Calculated properties

Compound & Space group & System & Method & Remark & Result \\
\hline
monoclinic HfO2 & P21/c & Sc on Hf's site next to Y on Hf's site & DFT-r2SCAN & - & binding energy (positive if they attract) (Sc_Hf(-1) + Y_Hf(-1) → Sc_Hf–Y_Hf(-2)) -0.16 eV \\
4H-SiC & P63mc & Mg on Si's site next to Si on C's site & DFT-HSE06 & Mg_Si–Si_C(+4) may not be converged & binding energy (positive if they attract) (Fermi level at the valence band's top) 4.88 eV \\